Calculated properties

- hydroxylated α-quartz SiO₂(101̄0) with 7.6 vicinal silanols nm⁻², etch step (*O)Si(OH)3 + H2O(g) → *OH + Si(OH)4(g) (H2O breaking the last Si-O back bond; once the site has reacted with 2 H2O), simulation box with 1.31 nm² in-plane area: transition-state theory on HSE06-D3(BJ)//r2SCAN+rVV10 with a CCSD(T) cluster correction (remark: r2SCAN+rVV10 missed its lab check on barriers) decadic logarithm of the barrier-crossing frequency per vacant site in s⁻¹ from the gas at 1 Torr and 25 °C -12.8, decadic logarithm of the barrier-crossing frequency per vacant site in s⁻¹ from the gas at 1 Torr and 250 °C -6.4, decadic logarithm of the barrier-crossing frequency per vacant site in s⁻¹ from the gas at 1 Torr and 600 °C -2.9, log10 of the rate constant in s⁻¹ for reaction from the adsorbed state at 25 °C -12.7, log10 of the rate constant in s⁻¹ for reaction from the adsorbed state at 250 °C -1.5, log10 of the rate constant in s⁻¹ for reaction from the adsorbed state at 600 °C 4.5